{"formula": "monoclinic gallium oxide", "case": "As replacing Ga (As_Ga), uncharged, at the octahedral gallium position", "xc": "PBEsol (partly with r2SCAN force constants) + T-matrix", "remark": "not checked against measurements", "lowest resonant phonon-scattering frequency, sharp or broad, from the scattering phase shifts [THz]": 5.2}
{"formula": "SiH4 on Cl/Mo(321) at an Cl precoverage of 7.2 atoms/nm²", "case": "surface cell area 1.11 nm²", "xc": "r2SCAN+rVV10//rev-vdW-DF2", "remark": "the same calculation in rev-vdW-DF2 missed its lab check on clean surfaces; an adsorbed state may be short-lived; it may split as it lands", "adsorbate binding energy (negative = attractive) [eV]": -1.12}
{"formula": "4H-silicon carbide", "case": "pair made of an interstitial F atom and Sc replacing Si (F_i–Sc_Si), lowest formation energy configuration for each q", "xc": "HSE06 hybrid DFT", "remark": "not checked against measurements", "ΔE_f (q = -2, E_F = E_VBM) at a hydrostatic volume change ΔV/V_0 = -1.5% [meV]": 393, "ΔE_f (q = -2, E_F = E_VBM) at a hydrostatic volume change ΔV/V_0 = +1.5% [meV]": -384, "formation enthalpy change of the defect in charge state -2 with -2% equibiaxial strain in the (001) plane, Fermi energy at the valence-band edge [meV]": 935, "formation enthalpy change of the defect in charge state -2 with +2% equibiaxial strain in the (001) plane, Fermi energy at the valence-band edge [meV]": -1271, "strain-induced shift in formation energy for the lowest-energy defect orientation, uniaxial stress along [100], -1% strain, q = -2, E_F = E_VBM [meV]": 54, "strain-induced shift in formation energy for the lowest-energy defect orientation, uniaxial stress along [100], +1% strain, q = -2, E_F = E_VBM [meV]": -334}
{"formula": "a-Ga-Zn-O (cation ratio Ga:Zn = 1:5)", "case": "Ga atom (bonded to 4 O; 3.69 Å from the defect) at an O vacancy holding two H (charge 0; as two H on metals; the missing O was bonded to 1 Ga and 3 Zn; nearest metals Zn at 1.6 Å, Ga at 2.0 Å, Zn at 2.2 Å, Zn at 2.3 Å and Ga at 3.3 Å)", "xc": "r2SCAN meta-GGA", "remark": "such values missed their lab check; a learned potential made the glass", "⁷¹Ga quadrupolar coupling constant C_Q [MHz]": 16.3, "electric-field-gradient (EFG) asymmetry η": 0.23}
{"formula": "hydroxylated bixbyite In2O3(111), with 3.4 bridging OH per nm²", "case": "reaction OH* + phenol → OPh* + H2O (surface group's replacement), 1.78 nm² cell", "xc": "r2SCAN+rVV10", "remark": "not checked against measurements; no saddle was found; the barrier from the intact adsorbed state is unknown; the product isn't quite the equation's", "activation energy from the start of the reaction path [eV]": 0.00, "maximum uphill energy along the full pathway through desorption, from any state to any later one [eV]": 1.25}
{"formula": "CuAu-I ordered In0.5Ga0.5As", "case": "pair made of Zn replacing Ga and Si replacing In (Zn_Ga–Si_In), (001) layers occupied alternately by In and Ga (in practice a mostly random solid solution), charge q = 0", "xc": "r2SCAN meta-GGA", "remark": "such values missed their lab check; one k-point can split like atoms by about 0.3 eV", "initial-state As 3d BE shift vs. pristine bulk (one atom, 1.3 Å from defect center) [eV]": 0.14, "initial-state As 3d BE shift vs. pristine bulk (one atom, 3.1 Å from defect center) [eV]": 0.40, "initial-state As 3d core-level binding-energy shift relative to the perfect crystal (single atom 3.2 Å from the defect center, lower value of the 2 inequivalent sites at that distance) [eV]": -0.29, "initial-state chemical shift of the arsenic 3d binding energy, referenced to the perfect lattice, for the atom with the higher value of 2 distinct kinds lying 3.2 Å from the centre of the defect [eV]": 0.42, "initial-state As 3d BE shift vs. pristine bulk (one atom, 3.3 Å from defect center) [eV]": -0.32, "initial-state As 3d core-level binding-energy shift relative to the perfect crystal (single atom 4.3 Å from the defect center, lower value of the 2 inequivalent sites at that distance) [eV]": -0.30}
{"formula": "interstitial O in amorphous In-Ga oxide (In:Ga = 1:5)", "case": "at a site where it rests at charge 0 as a peroxide ion, with O bonded to Ga at 1.97 Å, Ga at 2.01 Å, and O bonded to Ga at 1.92 Å, Ga at 2.02 Å", "xc": "HSE06 (relaxed in HSE06)", "remark": "a learned potential made the glass; not checked against measurements, and a related check on crystals missed; one site in one model; includes a lasting rearrangement of the glass; a lower form of another sort isn't counted", "(-1/-2) defect level below the bottom of the conduction band [eV]": 2.24, "(-1/-2) defect level above the top of the valence band [eV]": 0.84}
{"formula": "a-Ga-Zn-O (cation ratio Ga:Zn = 5:1)", "case": "Ga atom (bonded to 4 O at 1.81 to 1.86 Å) (the higher in coupling of 2 such), undefected host, quenched structure no. 4", "xc": "LAK on r2SCAN geometries", "remark": "such values missed their lab check; a learned potential made the glass", "⁷¹Ga quadrupolar coupling constant C_Q [MHz]": -19.1}